Simulation summary

Calculations on Ca₆FeN₅ [P6₃/mcm, hexagonal] with MS0 (remark: doubtful: the cells may differ in a second way, such as a distortion that only some of them made, so their differences needn't come from the stated change) yield a N(E) within ~0.4 eV of E_F of 0.195 states/eV per atom.
Calculations on Zr3GaO [Cmcm] with HSE06 yield a N(E) within ~0.4 eV of E_F of 0.407 states/eV per atom.
Calculations on a substitutional cadmium impurity at the copper site (site 1 of 2) in AgCu₂O₄ [P1̄, triclinic] (with 25% cadmium) with LDA yield a N(E) within ~0.4 eV of E_F of 0.406 states/eV per atom.
Calculations on a neutral vacancy on the gallium sublattice in MnIrPtGa [I4̄m2, tetragonal] (supercell size: 32 atoms) with PBEsol yield a N(E) within ~0.4 eV of E_F of 0.436 states/eV per atom, a total magnetic moment per cell of 0.069 μB and a maximum local spin moment of 3.492 μB.
Calculations on Y₂C [Fd3̄m, cubic] with r2SCAN yield a N(E) within ~0.4 eV of E_F of 0.775 states/eV per atom.
With r2SCAN, we obtain for a neutral V-on-Ta antisite (next to 1 Hf, 3 Ta and 12 V) in HfTa3V8 [P3m1] (36-atom cell) a N(E) within ~0.4 eV of E_F of 1.231 states/eV per atom.
With r2SCAN, we obtain for a substitutional gallium impurity at the indium site (site 1 of 2) in InSb [Cmcm, orthorhombic] (with 16.7% gallium) a N(E) within ~0.4 eV of E_F of 0.373 states/eV per atom.
Calculations on Zr₄CoAg [P4/mmm, tetragonal] with r2SCAN+rVV10 yield a N(E) within ~0.4 eV of E_F of 0.656 states/eV per atom, a spin polarization ratio near the Fermi energy of -2.94 % and a maximum local spin moment of 1.509 μB.
With OFR2, we obtain for a neutral Ta vacancy in TiTaFeCo [F-43m] (32-atom cell) a N(E) within ~0.4 eV of E_F of 0.643 states/eV per atom, a spin polarization ratio near the Fermi energy of 55.98 % and a maximum local spin moment of 1.156 μB.
Calculations on HfTiSe₃Te [P3m1, trigonal] with r2SCAN+SOC (remark: doubtful) yield a N(E) within ~0.4 eV of E_F of 0.356 states/eV per atom.
With HSE06, we obtain for L12 TaRh3 [Pm-3m] a N(E) within ~0.4 eV of E_F of 0.376 states/eV per atom.
Calculations on Ti4MoWP4 [P4/m] with r2SCAN-L yield a N(E) within ~0.4 eV of E_F of 0.597 states/eV per atom and an enthalpy of mixing ΔH_mix from the P4/mbm end members Ti₂WP₂ and Ti₂MoP₂ of -0.898 meV/atom.